When Sn_Zr in monoclinic zirconium oxide (P2_1/c, #14) (charge +1, spin 1/2, about C1 symmetry, nucleus: Zr with 7 O at 2.04 to 2.25 Å, 2.22 Å from the atom with the most spin) is calculated with HSE06 (remark: the isotropic part is numerically unsure by about 3 MHz; the isotropic part lacks core polarization), the ⁹¹Zr isotropic hyperfine coupling constant is 10.2 MHz.
When V_Zr in ordered Hf0.5Zr0.5O2 (Pc, #7) (polar orthorhombic phase, Hf and Zr in alternate (001) planes, charge -3, spin 1/2, about C1 symmetry, nucleus: Zr with 7 O at 2.01 to 2.28 Å, 2.13 Å from the atom with the most spin) is calculated with DD-PBE0 on HSE06 geometries (remark: this charge is never the stable one; the isotropic part is numerically unsure by about 3 MHz; the isotropic part lacks core polarization), the ⁹¹Zr isotropic hyperfine coupling constant is 10.6 MHz.